formula & space group & functional & shear modulus [GPa] & Young's modulus [GPa] & Poisson ratio & density [g/cm³] & hydrostatic bulk modulus [GPa] & universal anisotropy index \\
\hline
La2PdZn3Al4 & P-4m2 & r²SCAN & 44.8 & 114 & 0.27 & 5.75 & 82.9 & 0.35 \\